When Rb3CePa2Te6 (space group No. 12) is calculated with r2SCAN+rVV10, the average Bader charge of Rb is 0.77 e, the average Bader charge of Ce is 1.63 e, the average Bader charge of Pa is 1.80 e and the average Bader charge of Te is -1.26 e.